Simulation summary

| Formula | Space group | System | Method | Remark | Surface energy [J/m²] |
|---|---|---|---|---|---|
| (22-1)-oriented Ti5O2 surface | C2/c | - | DFT (r2SCAN) | - | 2.03 |
| (10-11)-oriented C6O3N6 surface | P63/m | - | r2SCAN+D4 | - | 0.09 |
| Y3Rh4Ge13 | Pm-3n | (100) surface | DFT (r2SCAN) | - | 1.06 |
| (101)-oriented BaCaSi surface | Pnma | - | DFT (r2SCAN) | - | 0.58 |
| (110)-oriented spinel Cu2GeO4 surface | I41/amd | - | DFT (r2SCAN) | - | 1.21 |
| (11-20)-oriented YPt2B surface | P6222 | - | DFT (r2SCAN) | - | 1.71 |
| (221)-oriented Cs2LiSbCl6 surface | Fm-3m | - | DFT (r2SCAN) | perhaps lowered by a distortion | 0.20 |
| (001)-oriented Ag2Ga2Se3S surface | C2 | - | DFT (r2SCAN) | - | 0.39 |
| (130)-oriented orthorhombic SiS2 surface | Ibam | - | r2SCAN+rVV10 | - | 0.13 |
| (210)-oriented Cs2RbYBr6 surface | Fm-3m | - | r2SCAN+rVV10 | perhaps lowered by a distortion | 0.24 |
| CeAlSi2 | P-3m1 | (0001) surface | DFT (r2SCAN) | - | 0.87 |
| FeIr4 | I4/m | (231) surface | DFT (r2SCAN) | - | 2.72 |